First-principles data

formula & symmetry & case & functional & remark & result & experimental value \\
\hline
trigonal Ti$_2$TaAlC$_2$ & P3m1 & - & HSE & - & average DOS within approximately ±0.4 eV of the Fermi level 0.257 states/eV per atom & - \\
Ag2AuAsSe4 & I-4 & - & HSE & doubtful & theoretical energy gap 0.21 eV & - \\
monoclinic YMoN$_3$ & P2$_1$/m & - & r²SCAN & - & CBM effective mass 0.87 m0 & - \\
hexagonal Pt$_2$Cu & P6$_3$/mmc & - & r2SCAN-L & - & theoretical energy gap 0.00 eV & - \\
CaIrPtSi2 & I-4m2 & - & optB86b-vdW & - & average DOS within approximately ±0.2 eV of the Fermi level 0.389 states/eV per atom & - \\
trigonal ordered AlAs$_{0.5}$Sb$_{0.5}$ & P3m1 & external pressure of 1.5 GPa & r²SCAN & - & ΔV/V$_0$ -2.228 % & - \\
tetragonal AgBiS$_2$ & P$\bar{4}$m2 & - & GGA-PBEsol & - & formation enthalpy -0.13 eV atom⁻¹ & AgBiS2 (phase not stated): formation enthalpy = -118.6 kJ/mol (298 K, EMF) \\
rhombohedral In$_2$Ga$_3$As$_3$Sb$_2$ & R3m & keeping the In$_2$Ga$_3$P$_3$Sb$_2$ lattice & r²SCAN & without LO-TO splitting & top zone-centre optical mode 273 1/cm & - \\
Mo4WRu3 & P4/mmm & - & GGA-PBEsol & - & formation enthalpy 0.23 eV atom⁻¹ & - \\
cubic Hf$_3$Ge & Pm$\bar{3}$m & - & r2SCAN+rVV10 & - & cell volume per atom 19.5 Å³/atom & - \\
Ni2Pt & P-3m1 & - & PBEsol+DMFT & - & largest persistent d-electron local moment in the paramagnet 0.462 μB; highest instantaneous on-site magnetic moment of the d electrons 1.062 μB; quasiparticle mass renormalisation 2.463 & - \\
trigonal NaGeP & P3m1 & - & GGA-PBEsol & - & cell volume per atom 21.5 Å³/atom & - \\
orthorhombic Fr$_2$Tl$_3$InCl$_6$ & Amm2 & - & r²SCAN & - & formation enthalpy -1.44 eV atom⁻¹ & - \\
orthorhombic TiMoGe$_2$Si$_2$ & Amm2 & - & GGA-PBEsol & without LO-TO splitting & top zone-centre optical mode 339 1/cm & - \\
tetragonal Rh$_2$Cd$_3$AuZn$_6$ & I4mm & - & vdW-DF-C09 & - & average DOS within approximately ±0.4 eV of the Fermi level 0.310 states/eV per atom & - \\
trigonal LaZrPd$_2$Ge$_2$ & P$\bar{3}$m1 & keeping the LaZrNi$_2$Ge$_2$ lattice & r²SCAN & - & theoretical energy gap 0.00 eV & - \\